When the reaction Hf(NEtMe)4 → C12H31HfN4* + H* (by C-H scission; Hf(NEtMe)4 = tetrakis(ethylmethylamido)hafnium) at a full inhibitor layer of butylphosphonic acid (bound by BuPO3H2 → PC4H10O3* + ½ H2; 5.4 per nm²) on W(110) (clean surface) (1.48 nm² slab cell, gas phase at 10 Pa) is calculated with transition-state theory on optB88-vdW//r²SCAN+rVV10 (remark: not checked against measurements; from a constrained structure, not a true saddle; the final products' energy is unknown; with estimated vibrations), the log10 of the net rate per site in s⁻¹ at 150 °C, ignoring competing reactions is -91.9, the log10 of the net rate per site in s⁻¹ at 250 °C, ignoring competing reactions is -75.8 and the log10 of the net rate per site in s⁻¹ at 350 °C, ignoring competing reactions is -64.7.
We ran transition-state theory on rev-vdW-DF2//r²SCAN+rVV10 on the reaction C4H12NSi* + NH3 → C4H14N2Si + H* at a full inhibitor layer of bis(dimethylamino)dimethylsilane (bound by SiMe2(NMe2)2 + H* → SiC4H12N* + C2H7N; 2.1 per nm²) on a-SiO₂ (4.1 OH/nm²) (1.45 nm² slab cell, gas phase at 10 Pa) (remark: r2SCAN+rVV10 missed its lab check on layers' densities and losses; one patch of a glass that a learned potential made; the loss may only thin the layer; the slab has a lower form) and found that its log10 of the net rate per site in s⁻¹ at 150 °C, ignoring competing reactions is -9.7, its log10 of the net rate per site in s⁻¹ at 250 °C, ignoring competing reactions is -7.9, its log10 of the net rate per site in s⁻¹ at 350 °C, ignoring competing reactions is -6.6 and its log10 of the net rate per site in s⁻¹ at 450 °C, ignoring competing reactions is -5.6.
When the reaction Hf(NMe2)4 → C8H23HfN4* + H* (by C-H scission; Hf(NMe2)4 = tetrakis(dimethylamido)hafnium) at a full inhibitor layer of diethyl sulfide (bound by Et2S → C2H5S* + C2H5*; 2.5 per nm²), less one molecule per cell, on bare Ru(0001) (1.57 nm² cell, gas at 10 Pa) is calculated with transition-state theory on optB88-vdW//r²SCAN+rVV10 (remark: not checked against measurements; assumes that the H is carried off; no path to this product was searched; the inhibitors move aside, over an unknown barrier; with estimated vibrations), the log10 of the net rate per site in s⁻¹ at 150 °C, ignoring competing reactions is 1.5, the log10 of the net rate per site in s⁻¹ at 250 °C, ignoring competing reactions is 0.1 and the log10 of the net rate per site in s⁻¹ at 350 °C, ignoring competing reactions is -1.0.
We ran transition-state theory on optB88-vdW//r²SCAN+rVV10 on the reaction [C2F3O2]* + MoO2Cl2 → Cl* + [C2F3O2]MoO2Cl at a full inhibitor layer of CF3COOH (bound by CF3COOH + NH2* → C2O2F3* + NH3; 3.4 per nm²), less one molecule per cell, on non-crystalline Si₃N₄ with 4.3 surface NH₂ and 4.3 surface NH per square nanometer (1.16 nm² slab cell, gas phase at 10 Pa) (remark: not checked against measurements; its edge-sharing tetrahedra may be unusually reactive; one patch of a glass that a learned potential made; the slab has a lower form; with estimated vibrations) and found that its log10 of the net rate per site in s⁻¹ at 250 °C, ignoring competing reactions is -10.2, its log10 of the net rate per site in s⁻¹ at 400 °C, ignoring competing reactions is -8.1 and its log10 of the net rate per site in s⁻¹ at 550 °C, ignoring competing reactions is -6.8.
We ran transition-state theory on r²SCAN+rVV10 on the reaction OH* + BuPO3H2 → O2P(OH)Bu* + H2O (BuPO3H2 = butylphosphonic acid) on wurtzite CoO(0001) with 5.7 bridging OH per nm² (a model of cobalt's native oxide) (1.40 nm² cell, gas at 10 Pa) (remark: this method missed its lab check on sticking probabilities; an upper limit; no saddle was found; with estimated vibrations) and found that its log10 of the net rate per site in s⁻¹ at 150 °C, ignoring competing reactions is 4.3, its log10 of the net rate per site in s⁻¹ at 250 °C, ignoring competing reactions is 4.3, its log10 of the net rate per site in s⁻¹ at 350 °C, ignoring competing reactions is 4.3 and its log10 of the net rate per site in s⁻¹ at 450 °C, ignoring competing reactions is 4.2.
When the reaction O-H* + HfI4 → O-HfI3* + HI at a full inhibitor layer of (dimethylamino)trimethylsilane (bound by SiMe3(NMe2) + H* → SiC3H9* + C2H7N; 2.5 per nm²) on a-HfO₂ (6.7 OH/nm²) (1.19 nm² slab cell, gas phase at 10 Pa) is calculated with transition-state theory on optB88-vdW//r²SCAN+rVV10 (remark: not checked against measurements; one patch of a glass that a learned potential made; with estimated vibrations), the log10 of the net rate per site in s⁻¹ at 150 °C, ignoring competing reactions is -7.8, the log10 of the net rate per site in s⁻¹ at 250 °C, ignoring competing reactions is -6.7 and the log10 of the net rate per site in s⁻¹ at 350 °C, ignoring competing reactions is -5.9.
When the reaction [C4H9O3P]H* + HfCl4 → [C4H9O3P]HfCl3* + HCl at a full inhibitor layer of butylphosphonic acid (bound by BuPO3H2 + OH* → PC4H10O3* + H2O; 4.7 per nm²), less one molecule per cell, on a-Ta₂O₅ (4.7 OH/nm²) (1.27 nm² slab cell, gas phase at 10 Pa) is calculated with transition-state theory on rev-vdW-DF2//r²SCAN+rVV10 (remark: not checked against measurements; a chelated product may be lower; from a constrained structure, not a true saddle; one patch of a glass that a learned potential made; the products lie above the transition state; the reference layer relaxed to a lower form; the slab has a lower form; with estimated vibrations), the log10 of the net rate per site in s⁻¹ at 150 °C, ignoring competing reactions is 3.1, the log10 of the net rate per site in s⁻¹ at 250 °C, ignoring competing reactions is 4.1 and the log10 of the net rate per site in s⁻¹ at 350 °C, ignoring competing reactions is 4.0.
When the reaction [C5H7O2]* + Ru(C6H6)(chd) → [C5H7O2]Ru(C6H6)* + chd (Ru(C6H6)(chd) = (benzene)(1,3-cyclohexadiene)ruthenium) at a full inhibitor layer of acetylacetone (enol) (bound by Hacac → C5H7O2* + ½ H2; 3.4 per nm²), less one molecule per cell, on pristine (100) surface of TiN (1.78 nm² slab cell, gas phase at 10 Pa) is calculated with transition-state theory on optB88-vdW//r²SCAN+rVV10 (remark: not checked against measurements; a higher saddle may lie on the way; a spectator ligand has slipped on or left its metal; from a constrained structure, not a true saddle; its electronic state is in doubt; the separated products may be too high; with estimated vibrations), the log10 of the net rate per site in s⁻¹ at 150 °C, ignoring competing reactions is -28.4, the log10 of the net rate per site in s⁻¹ at 250 °C, ignoring competing reactions is -23.1 and the log10 of the net rate per site in s⁻¹ at 350 °C, ignoring competing reactions is -19.6.
We ran transition-state theory on rev-vdW-DF2//r²SCAN+rVV10 on the reaction O-H* + PH2(tBu) → O-PH(tBu)* + H2 (PH2(tBu) = (tert-butyl)phosphine) on amorphous Si₂N₂O (1.7 NH₂/nm², 3.4 OH/nm², 3.4 NH/nm²) (1.18 nm² slab cell, gas phase at 10 Pa) (remark: this method missed its lab check on sticking probabilities; its edge-sharing tetrahedra may be unusually reactive; one patch of a glass that a learned potential made; the slab has a lower form; with estimated vibrations) and found that its log10 of the net rate per site in s⁻¹ at 150 °C, ignoring competing reactions is -23.3, its log10 of the net rate per site in s⁻¹ at 250 °C, ignoring competing reactions is -18.9, its log10 of the net rate per site in s⁻¹ at 350 °C, ignoring competing reactions is -16.0 and its log10 of the net rate per site in s⁻¹ at 450 °C, ignoring competing reactions is -13.8.
When the reaction MoOCl4 → MoOCl3* + Cl* at a full inhibitor layer of butylphosphonic acid (bound by BuPO3H2 → PC4H10O3* + ½ H2; 5.9 per nm²), less one molecule per cell, on Mo(110) (clean surface) (1.54 nm² slab cell, gas phase at 10 Pa) is calculated with transition-state theory on r²SCAN+rVV10 (remark: not checked against measurements; a product has no bond to the surface, and might desorb; each molecule is taken to wait as the bound ion; from a constrained structure, not a true saddle; the adsorbed precursor is ionized, so this holds only at about one per cell; the inhibitors move aside, over an unknown barrier; the product can fall back, so it assumes a further step that takes 1 s; the reference layer relaxed to a lower form; the top may be a constrained point on the way into the layer; with estimated vibrations), the log10 of the net rate per site in s⁻¹ at 250 °C, ignoring competing reactions is -3.9, the log10 of the net rate per site in s⁻¹ at 400 °C, ignoring competing reactions is -2.5 and the log10 of the net rate per site in s⁻¹ at 550 °C, ignoring competing reactions is -2.2.
When the reaction HfCp(NMe2)3 → C11H22HfN3* + H* (by C-H scission; HfCp(NMe2)3 = (cyclopentadienyl)tris(dimethylamido)hafnium) at a full inhibitor layer of 1,3-dimethylimidazol-2-ylidene (bound by IMe → C5H7N2* + ½ H2; 3.4 per nm²) on Cu(111) (clean surface) (1.48 nm² slab cell, gas phase at 10 Pa) is calculated with transition-state theory on r²SCAN+rVV10 (remark: not checked against measurements; a product has no bond to the surface, and might desorb; assumes that the H is carried off; the inhibitors move aside, over an unknown barrier; with estimated vibrations), the log10 of the net rate per site in s⁻¹ at 150 °C, ignoring competing reactions is -13.3, the log10 of the net rate per site in s⁻¹ at 250 °C, ignoring competing reactions is -11.3 and the log10 of the net rate per site in s⁻¹ at 350 °C, ignoring competing reactions is -9.9.
We ran transition-state theory on r²SCAN+rVV10 on the reaction HfCl4 → HfCl2* + Cl* + Cl* (in which further bonds part too) on bare Ta(110) (1.23 nm² cell, gas at 10 Pa) (remark: this method missed its lab check on sticking probabilities; a higher saddle may lie on the way; other bonds change too) and found that its log10 of the net rate per site in s⁻¹ at 150 °C, ignoring competing reactions is 4.2, its log10 of the net rate per site in s⁻¹ at 250 °C, ignoring competing reactions is 4.1, its log10 of the net rate per site in s⁻¹ at 350 °C, ignoring competing reactions is 4.0 and its log10 of the net rate per site in s⁻¹ at 450 °C, ignoring competing reactions is 3.8.
We ran transition-state theory on optB88-vdW//r²SCAN+rVV10 on the reaction [C6H6N]* + HfCl4 → Cl* + [C6H6N]HfCl3 at a full inhibitor layer of aniline (bound by aniline + OH* → C6H6N* + H2O; 2.7 per nm²) on amorphous MoO₃ surface bearing 4.1 OH groups per square nanometer, a model of the native oxide on Mo metal (1.46 nm² slab cell, gas phase at 10 Pa) (remark: not checked against measurements; from a constrained structure, not a true saddle; one patch of a glass that a learned potential made; the products lie above the transition state; with estimated vibrations) and found that its log10 of the net rate per site in s⁻¹ at 150 °C, ignoring competing reactions is -5.8, its log10 of the net rate per site in s⁻¹ at 250 °C, ignoring competing reactions is -3.4 and its log10 of the net rate per site in s⁻¹ at 350 °C, ignoring competing reactions is -2.9.
When the reaction Hhfac → hfac* + H* (by O-H scission; Hhfac = hexafluoroacetylacetone (enol)) on a-Al₂O₃ (7.2 OH/nm²) (1.11 nm² slab cell, gas phase at 10 Pa) is calculated with transition-state theory on rev-vdW-DF2//r²SCAN+rVV10 (remark: this method missed its lab check on sticking probabilities; no saddle was found; one patch of a glass that a learned potential made; the path is probably at a poor site; the product can fall back, so it assumes a further step that takes 1 s; the slab has a lower form; with estimated vibrations), the log10 of the net rate per site in s⁻¹ at 150 °C, ignoring competing reactions is -8.1, the log10 of the net rate per site in s⁻¹ at 250 °C, ignoring competing reactions is -9.5, the log10 of the net rate per site in s⁻¹ at 350 °C, ignoring competing reactions is -10.4 and the log10 of the net rate per site in s⁻¹ at 450 °C, ignoring competing reactions is -11.1.
We ran transition-state theory on rev-vdW-DF2//r²SCAN+rVV10 on the reaction C3H9Si* + H2 → C3H10Si + H* at a full inhibitor layer of (dimethylamino)trimethylsilane (bound by SiMe3(NMe2) + H* → SiC3H9* + C2H7N; 3.0 per nm²) on hydroxylated m-ZrO₂(-111) with 4.5 bridging OH/nm² (1.33 nm² slab cell, gas phase at 10 Pa) (remark: r2SCAN+rVV10 missed its lab check on layers' densities and losses; with estimated vibrations) and found that its log10 of the net rate per site in s⁻¹ at 150 °C, ignoring competing reactions is -22.1, its log10 of the net rate per site in s⁻¹ at 250 °C, ignoring competing reactions is -17.4, its log10 of the net rate per site in s⁻¹ at 350 °C, ignoring competing reactions is -14.1 and its log10 of the net rate per site in s⁻¹ at 450 °C, ignoring competing reactions is -11.8.
We ran transition-state theory on HSE06-D3(BJ)//r²SCAN+rVV10 on the reaction [C4H9O3P]H* + Ru(EtCp)2 → [C4H9O3P]Ru(EtCp)* + EtCpH (Ru(EtCp)2 = bis(ethylcyclopentadienyl)ruthenium) at a full inhibitor layer of butylphosphonic acid (bound by BuPO3H2 + OH* → PC4H10O3* + H2O; 1.4 per nm²), less one molecule per cell, on amorphous WO₃, OH coverage 4.1 nm⁻² (native WOx model) (1.46 nm² slab cell, gas phase at 10 Pa) (remark: not checked against measurements; one patch of a glass that a learned potential made; the product can fall back, so it assumes a further step that takes 1 s; with estimated vibrations) and found that its log10 of the net rate per site in s⁻¹ at 150 °C, ignoring competing reactions is -19.4, its log10 of the net rate per site in s⁻¹ at 250 °C, ignoring competing reactions is -13.8 and its log10 of the net rate per site in s⁻¹ at 350 °C, ignoring competing reactions is -11.0.